## pristine p(2×2)-reconstructed Ge(100) with buckled dimers, O atom (in C5MoO5; bonded to C; one of 5 alike) of reacted Mo(CO)6 (split into C5MoO5 (on Ge) and CO (on Ge)), coverage 0.78 per nm²
r2SCAN on r2SCAN+rVV10 geometries results
remark: other products may be lower
Q_Bader of O (ground state): -1.16 e
peak-to-peak variation of the initial-state oxygen 1s shift among like atoms: 0.34 eV

## β-Ga₂O₃ in C2/m, #12, Te_{O}, charge 0, on the O site with 3 Ga at 1.84 to 1.94 Å
DFT (r2SCAN) results
Bader partial charge q on one oxygen atom lying 3.1 Å from the defect center: -1.30 e
average Bader charge of 2 O atoms 3.2 Å from the defect center: -1.30 e
Bader partial charge q on one gallium atom lying 3.2 Å from the defect center: 1.99 e
Bader partial charge q on one oxygen atom lying 3.3 Å from the defect center: -1.28 e
Bader partial charge q on one oxygen atom lying 4.3 Å from the defect center: -1.31 e

## bare amorphous InGaZnO₄ substrate, surface O atom (bonded to O and 2 Ga; 2.4 Å below the adsorbate-free surface's top heavy atom; one of 2 alike) beside reacted XeF2 (split into Xe (on Zn) and 2 × F (on Ga)), coverage 0.86 per nm²
r2SCAN on r2SCAN+rVV10 geometries results
remark: one small patch, and a learned potential made the glass; other products may be lower
Q_Bader of O (ground state): -0.71 e
peak-to-peak variation of the initial-state oxygen 1s shift among like atoms: 0.06 eV

## monoclinic HfO₂, P_{O}, charge +1, on the O site with 3 Hf at 2.04 to 2.14 Å
DFT (r2SCAN) results
average Bader charge of 3 O atoms 2.9 Å from the defect center: -1.33 e
Bader partial charge q on one oxygen atom lying 3.0 Å from the defect center: -1.35 e
Bader partial charge q on one hafnium atom lying 3.2 Å from the defect center: 2.57 e
average Bader charge of 2 O atoms 3.3 Å from the defect center: -1.33 e
Bader partial charge q on one oxygen atom lying 3.4 Å from the defect center: -1.28 e
Bader partial charge q on one oxygen atom lying 3.8 Å from the defect center: -1.34 e

## monoclinic ZrO₂ in P2₁/c, #14, Pd_{Zr}, charge -2
DFT (r2SCAN) results
average Bader charge of 2 O atoms 2.0 Å from the defect center (lower-valued of 2 types at that distance): -1.24 e
O Bader charge averaged over 2 atoms of the type with the higher signed value among 2 types 2.0 Å from the defect center: -1.17 e
Bader partial charge q on one zirconium atom lying 2.9 Å from the defect center: 2.63 e
O QTAIM charge (single atom, 3.0 Å from the defect centre, lower-valued of 2 site types there): -1.29 e
O QTAIM charge (single atom, 3.0 Å from the defect centre, higher-valued of 2 site types there): -1.23 e
average Bader charge of 2 O atoms 3.1 Å from the defect center: -1.31 e

## α-cristobalite SiO2(101) with 4.9 single silanols per nm², surface O atom (bonded to Si, and to Hf of the adsorbate; 0.3 Å below the adsorbate-free surface's top heavy atom) beside the adsorbed product of the step O-HfCl2(OH)* + H2O → O-HfCl(OH)2* + HCl (earlier: HfCl4 binds at O-H and loses Cl as HCl, then H2O replaces the grafted group's Cl with OH, releasing HCl), coverage 0.61 per nm²
r2SCAN on r2SCAN+rVV10 geometries results
remark: the product may have lower forms
Q_Bader of O (ground state): -1.44 e
QTAIM charge of O in the presence of the core hole, including the hole's charge: -0.82 e

## zinc-blende GaAs in F4̄3m, #216, Hᵢ-O_{As} pair, charge 0, atom: O with 3 Ga at 1.99 Å, part of the defect
DFT (r2SCAN) results
QTAIM atomic charge of O in the ground state: -1.15 e

## alpha-Al2O3 in R-3c, Mg on Al's site next to a vacancy of O, charge +1
DFT (r2SCAN) results
Bader partial charge q on one oxygen atom lying 4.5 Å from the defect center: -1.67 e